Calculated properties

r²SCAN+D3(BJ) run on VTaMo2Se8 (Pmm2) finished: formation energy per atom = -0.79 eV per atom
TM run on Al3Ni2Ru4Ti3 (P-3m1) (remark: doubtful: it includes the strain energy of another functional's geometry) finished: formation energy per atom = -0.74 eV per atom
r²SCAN run on DyAgCu3Au (R3m) (remark: doubtful: it includes the strain energy of another functional's geometry) finished: formation energy per atom = -0.30 eV per atom
HSE run on K3BrI2 (Imm2) (remark: doubtful: it includes the strain energy of another functional's geometry) finished: formation energy per atom = -1.66 eV per atom
r²SCAN-L run on PbCu7 (Fm-3m) finished: formation energy per atom = 0.20 eV per atom
PET-OMat-S (machine-learned potential) run on ZnCu4Ge (P-1) finished: formation energy per atom = -0.01 eV per atom
GGA-PBEsol run on Ni8MoV (P4/m) finished: formation energy per atom = -0.15 eV per atom
GGA-PBEsol run on NbHfO4 (C2/m) finished: formation energy per atom = -3.06 eV per atom
r²SCAN-L run on TaNbGe (I4/mmm) finished: formation energy per atom = -0.30 eV per atom
rSCAN run on Mn2Ag2ZnO6 (R-3) (remark: doubtful: it includes the strain energy of another functional's geometry) finished: formation energy per atom = -1.44 eV per atom
r²SCAN+D3(BJ) run on GaIn3TeSe2S (Cm), Cm chemical order, 0% hetero-pairs finished: formation energy per atom = -0.60 eV per atom
DFT-LDA run on ZrTi2Se4Te2 (P-3m1) (remark: doubtful: it includes the strain energy of another functional's geometry) finished: formation energy per atom = -1.10 eV per atom
GGA-PBEsol run on KAl2TaO6 (R-3) finished: formation energy per atom = -2.69 eV per atom
optPBE-vdW run on Mg4Pd3Zn (R-3m) finished: formation energy per atom = -0.60 eV per atom
mBEEF run on Cu6SrAs2 (P4/mmm) (remark: doubtful: it includes the strain energy of another functional's geometry) finished: formation energy per atom = -0.31 eV per atom
r²SCAN run on PbZn3Te4 (P-43m) finished: formation energy per atom = -0.40 eV per atom
SG4 run on TiPdAl (P63/mmc) finished: formation energy per atom = -0.69 eV per atom
HSE run on B20 manganese monogermanide (remark: doubtful: it includes the strain energy of another functional's geometry) finished: formation energy per atom = 0.27 eV per atom
rVV10 run on C20H28O4 (P-1) (remark: doubtful: the cell isn't fully relaxed) finished: formation energy per atom = -0.21 eV per atom
r²SCAN run on Rh2YMgGe2 (P-3m1) finished: formation energy per atom = -0.84 eV per atom
MS2 run on AgMgP (P4/nmm) finished: formation energy per atom = -0.29 eV per atom
vdW-DF-cx run on Zn2Cd2Se3Te (C2) (remark: doubtful: it includes the strain energy of another functional's geometry) finished: formation energy per atom = -0.50 eV per atom
r²SCAN+rVV10 run on GaK3H2F4 (C2/m) finished: formation energy per atom = -2.16 eV per atom
r²SCAN run on TbPtC2 (Amm2) finished: formation energy per atom = -0.42 eV per atom
r²SCAN-L run on B13P2 (R-3m) finished: formation energy per atom = 0.07 eV per atom; vs measured: formation enthalpy = -167 kJ/mol (298 K)
PET-OMat-S (machine-learned potential) run on Rh4SrP3 (P4/mmm) finished: formation energy per atom = -0.89 eV per atom
r²SCAN run on AcCuTeO6 (P312) finished: formation energy per atom = -1.88 eV per atom
PET-MAD-S 1.6 (machine-learned potential) run on NaGaTe2 (Cccm) finished: formation energy per atom = -0.66 eV per atom
RPA@r²SCAN run on GaBN2 (P3m1) (remark: doubtful: it includes the strain energy of another functional's geometry) finished: formation energy per atom = -0.53 eV per atom
r²SCAN run on Sr2NiI (P21/m) (remark: doubtful: it includes the strain energy of another functional's geometry) finished: formation energy per atom = -0.77 eV per atom
DFT-LDA run on ZnSbP (P3m1) finished: formation energy per atom = 0.13 eV per atom
HSE run on LaAs2O4I (P4/mmm) (remark: doubtful: it includes the strain energy of another functional's geometry) finished: formation energy per atom = -1.58 eV per atom